With DD-PBE0 on HSE06 geometries, we obtain for Si on the Zr site adjacent to C on the O site (Si$_{\mathrm{Zr}}$–C$_{\mathrm{O}}$) in baddeleyite (ZrO$_{2}$) (charge +1, spin 1/2, on the O site with 4 Zr at a mean 2.21 Å, about C1 symmetry, nucleus: Zr with 7 O at 2.02 to 2.41 Å, 3.39 Å from the atom with the most spin) (remark: this charge is never the stable one; the isotropic part lacks core polarization) a b(⁹¹Zr) (axial hf coupling, A∥ = a + 2b) of -1.72 MHz.
With r²SCAN+rVV10 on r²SCAN geometries, we obtain for cleavage on the (100) plane of IrSi (Pnma) (MnP-type structure, axes b < a < c, with a stepped cut in a cell of 6.50 × 7.06 Å at 63°) (remark: not checked against measurements) an ideal work of separation to form two relaxed surfaces in the most favorable configuration found with r2SCAN of 5.85 J/m^2.
With PBEsol, we obtain for the band of the O-H stretch of OH bonded to In (2 modes per cell) at the reacting site before the step In-O-H* + HfCl4 → In-O-HfCl3* + HCl (earlier: InMe3 binds at O-H and loses Me as CH4, then H2O replaces the grafted group's Me with OH, releasing CH4 (twice)) on hydroxylated (101) face of α-cristobalite SiO$_{2}$ with 4.9 OH nm⁻² present as single silanols (in-plane cell area of 1.6 nm²) (remark: not checked against measurements) an IR intensity per cell from the dynamic dipole normal to the surface of 21 km/mol.
With HSE06, we obtain for N on O's site near the interface of amorphous Al2O3 on ZnO(11-20) (2.3 Å from interface 1 on the ZnO side) (remark: one site in one model; a metastable level; this method missed its lab check) a thermodynamic charge-state transition energy (+2/+1) from the valence band top of ZnO of 1.82 eV and a thermodynamic charge-state transition energy (+1/0) from the valence band top of ZnO of 1.00 eV.
With ωB97M-V//r²SCAN+rVV10, we obtain for the reaction O-H* + NiCp2 → O-Ni(C5H5)* + CpH (first ligand exchange) on hydroxylated α-Al2O3(0001), with 15.3 bridging OH per nm² (1.37 nm² cell) (remark: not checked against measurements) an adsorption energy of the reactant before it reacts (negative values mean binding) of -0.82 eV, an energy of reaction between isolated reactants and isolated products of 0.99 eV, a ΔE$_{rxn}$ from the separated reactants to the separated products, at the most favourable site found of 0.00 eV, an E(adsorbed products) − E(separated reactants), before desorption of 0.30 eV and an E$_{des}$ of the gaseous product of 0.69 eV.
With HSE06, we obtain for a Si monovacancy adjacent to F on the O site (V$_{\mathrm{Si}}$–F$_{\mathrm{O}}$) in zircon-type ZrSiO$_{4}$ (charge 0, spin 1/2, about Cs symmetry, nucleus: F with 2 Zr at 2.04 to 2.24 Å, part of the defect, 2.65 Å from the atom with the most spin) (remark: in a test radical the isotropic part was over 25% off the all-electron value) a smallest-magnitude ¹⁹F HFC tensor principal component of -3.03 MHz, a principal value of A(¹⁹F) with the second-largest magnitude of -7.45 MHz, a ¹⁹F principal hyperfine coupling constant (largest in magnitude) of -11.6 MHz and a core-polarization contribution to the isotropic ¹⁹F hyperfine constant of -0.46 MHz.
Calculations on the etch step (*N)2(*NH)SiCl + HF(g) + NH3(g) → (*N)2SiClF + *NH2 + NH3(g) (HF breaking the Si-N back bond (to *NH), with NH3 as the proton's relay) on β-Si$_{3}$N$_{4}$(0001) surface with 6.0 Cl atoms and 6.0 NH groups per nm² (simulation cell of 1.50 nm²) with HSE06-D3(BJ)//r²SCAN+rVV10 (remark: not checked against measurements) yield a pre-reaction coadsorption energy of the two molecules (negative values indicate binding) of -0.87 eV.
Calculations on a wurtzite Zn$_{0.67}$Mg$_{0.33}$O(0001) film sandwiched between N-terminated VN(111) electrodes under short-circuit conditions (8 cation layers thick, ordered alloy with minority cations in zigzag chains, rock-salt VN strained to match the film, abrupt interfaces, single domain) with r²SCAN+rVV10 (remark: not checked against measurements; an electrode reconstructed) yield an out-of-plane polarisation at the film centre normalised to the bulk value of 101 %.
With r²SCAN + transition-state theory with a kT/h prefactor, we obtain for a Si dangling bond back-bonded to three O atoms near the interface of SiO$_{2}$ on Si$_{0.75}$Ge$_{0.25}$(110) strained to Si (4.3 Å into the amorphous SiO2 from interface 2, total charge 0, reaction: Si-Cl + H2O → Si-OH + HCl) (remark: one path at one site in one model; an end point may not be fully relaxed; not checked against measurements) a log10 k$_{f}$ (k$_{f}$ in s⁻¹, ZPE-corrected) at 125 °C of 0.5, a log10 k$_{f}$ (k$_{f}$ in s⁻¹, ZPE-corrected) at 400 °C of 5.8, a common logarithm of the zero-point-corrected back-reaction rate in s⁻¹ at 125 °C of 5.3 and a common logarithm of the zero-point-corrected back-reaction rate in s⁻¹ at 400 °C of 8.7.
Calculations on an O atom (bonded to 1 In and 2 Ga; 3.00 Å from the defect) at interstitial H (charge +1; as a hydroxyl; nearest metals Ga at 2.5 Å, Ga at 2.6 Å, In at 2.8 Å, Ga at 2.8 Å and Ga at 2.8 Å) in amorphous In-Ga oxide (In:Ga = 1:5) with r²SCAN (remark: such values missed their lab check; a learned potential made the glass; includes a lasting rearrangement of the glass) yield a nuclear quadrupole coupling constant C_Q of ¹⁷O of 7.23 MHz and a quadrupolar asymmetry of 0.19.
Calculations on Fe$_{\mathrm{i}}$ migration in 3C-SiC (path: the lowest for long-range travel, charge +2) with PBEsol (remark: a change of spin could lower the barrier; not checked against measurements) yield an activation energy for migration of 3.06 eV, a volume of migration, defined as +∂E$_{m}$/∂p of 7.8 Å^3, a strain derivative of the migration barrier for biaxial strain in the (001) plane (tensile positive), minimum over orientations of -149 meV/%, a strain derivative of the migration barrier for biaxial strain in the (001) plane (tensile positive), maximum over orientations of -123 meV/%, a min. dE_m/dε over orientations (uniaxial stress ∥ [110], tensile ε > 0) of -161 meV/% and a max. dE_m/dε over orientations (uniaxial stress ∥ [110], tensile ε > 0) of 6 meV/%.
With HSE06 on r²SCAN geometries, we obtain for an H atom (neighbours In at 1.95 Å (which has 5 O), In at 2.05 Å (5 O); nearest O at 2.38 and 2.48 Å) at an O vacancy holding one H (charge -1; as H on metal; the missing O was bonded to 4 In; nearest metals In at 2.0 Å, In at 2.2 Å, In at 2.3 Å, In at 2.6 Å and Zn at 3.5 Å) in non-crystalline In-Zn oxide of metal composition In:Zn = 2:1 (remark: such values missed their lab check, which had only other elements; a learned potential made the glass; it may ionize in a larger cell; metals trap two of the electrons, and in HSE06 such forms are almost never as stable as charge +1) a nuclear quadrupole coupling constant C_Q of ²H of 0.042 MHz and a quadrupolar asymmetry of 0.26.
With r²SCAN+rVV10, we obtain for the etch step *RuBr + *Br → RuBr2(g) (the Ru is an adatom, and takes Br from the terrace) on (10$\bar{1}$0) surface of ruthenium carrying 1.1 Br per nm² on the terrace (surface area of 0.92 nm² per cell) (remark: not checked against measurements; a structure isn't fully relaxed; its electronic state is in doubt; r2SCAN+rVV10's magnetism here may be an artefact; the open-shell product is less sure) a desorption energy (E$_{des}$) of the gas-phase product of 6.47 eV.
Calculations on the gas-phase ion-pair formation e⁻ + Se(NMe2)(OH) → Se(OH)⁻ + NMe2⁺ (rearranged) + e⁻ with PBE0-D3(BJ)//ωB97X-D3(BJ) (remark: not checked against measurements) yield a minimum energy thermochemically required for the reaction at 0 K of 6.39 eV.
Calculations on the Ni(PF$_{3}$)$_{2}$* → Ni(PF$_{3}$)* + PF$_{3}$* step on the Ni-terminated (100) facet of δ-Ni$_{2}$Si, indexed with b < a < c with RPBE//rev-vdW-DF2 (remark: this method puts whole depositions too far uphill) yield a reaction energy relative to isolated adsorbed species, without coadsorbate interactions of -1.20 eV.
Calculations on a Ga atom (bonded to 4 O; 3.43 Å from the defect) at two interstitial H from a split H2 (charge 0; as one H on metal and a hydroxyl; the metals nearest to either H are Zn at 1.7 Å, Zn at 1.8 Å, Ga at 2.3 Å, Zn at 2.5 Å and In at 2.7 Å) in In-Ga-Zn oxide (amorphous, 1:3:6 metal atomic ratio) with r²SCAN (remark: not checked against measurements; a learned potential made the glass; with the core hole its sign may differ) yield an initial-state Ga 1s core-level shift (CLS) from the mean Ga binding energy in the defect-free film of 0.07 eV and a Ga 1s binding energy shift without final-state effects, relative to the same atom in the absence of the defect of -0.19 eV.